First-principles data

Calculations on Mo2Re [No. 164] (spin-orbit: if heavy) with Eliashberg theory (on r²SCAN's linear response, with PBEsol's spin-orbit correction) yield a superconducting critical temperature T_c from the isotropic Eliashberg equations of 13.7 K, a superconducting transition temperature from anisotropic Eliashberg theory in r2SCAN, including any correction for spin-orbit coupling of 14.1 K, an electron-phonon coupling constant of 1.07, an Allen-Dynes logarithmic average frequency ω_ln (r2SCAN, any SOC correction included) of 17.5 meV, a Sommerfeld constant from r2SCAN with any spin-orbit coupling correction included of 11.86 mJ/(mol K²) and a London magnetic penetration depth of the defect-free crystal (r2SCAN plus any SOC correction) of 33 nm. Experimentally, Mo2Re (phase not stated) has a superconducting temperature of 10.8 K.

With DFT-r2SCAN, we obtain for Al2Si4Y3Zn2 [No. 194] a magnetic moment per atom of 0.00 μB/atom.

Calculations on HMo4N3 [No. 194] with DFT-PBEsol yield a magnetic moment per atom of 0.00 μB/atom.

With DFT-r2SCAN, we obtain for the (112) surface of Sc4Zr3O12 (scandium zirconate) [No. 2] an ionization potential of 6.72 eV.

With DFT-r2SCAN, we obtain for the (011) surface of Fe3Pt [Immm] a surface energy per unit area of 2.25 J/m^2.

With r²SCAN+U, we obtain for GeO2 [I4/m] a shear modulus of 61.6 GPa and an E-modulus of 162 GPa. When GeO2 (amorphous, glass) is measured, the Young's modulus is 43.3 GPa. When GeO2 (amorphous, vitreous) is measured, the shear modulus is 18.9 GPa (77 K).

With G0W0@r²SCAN, we obtain for ScZn3 [No. 221] an inelastic lifetime τ of 2 eV electrons in the G0W0 approximation of 4.5 fs, an inelastic mean free path (IMFP) of 2 eV electrons from G₀W₀ of 2.7 nm, an inelastic mean free path (IMFP) of 5 eV electrons from G₀W₀ of 0.6 nm, a τ_h at 2 eV (G₀W₀) of 3.8 fs and a G0W0 hole inelastic mean free path at 2 eV of 3.7 nm.

Calculations on GeOsS [No. 31] with DD-RSH-CAM with spin-orbit coupling yield a computed energy gap of 1.03 eV.

Calculations on Cl6GeIn2 [No. 225] with perturbation theory for phonon-assisted absorption (PBEsol, moved to HSE06's band edges) yield an indirect (phonon-assisted) absorption coefficient slightly above the bandgap of 81.5 per cm and a phonon-assisted optical absorption coefficient α at 0.2 eV above the band gap (T = 10 K) of 16.7 per cm.

With DFT-r2SCAN, we obtain for K5Sr2O2 [P4/mmm] a shear modulus of 5 GPa and an E-modulus of 13 GPa.

Calculations on AlN3Ti3V2 [No. 123] with DFT-r2SCAN yield a V/N of 11.3 A^3/atom.

Calculations on N4Sc4Y [No. 87] with DFT-PBEsol yield a formation energy of -1.80 eV atom⁻¹.

Calculations on BiCaLi6Sn2 [No. 71] with DFT-r2SCAN yield a formation energy of -0.40 eV atom⁻¹.

Calculations on Cd2CuS4Sb2Se2Tl [No. 121] with DFT-r2SCAN yield a bulk modulus B_0 of 27 GPa.

Calculations on CoFe2O6Tc [No. 146] with r²SCAN+U yield a formation energy of -1.63 eV atom⁻¹.

With r²SCAN+rVV10, we obtain for Ba2Cl7Er [No. 14] a formation energy of -2.92 eV atom⁻¹.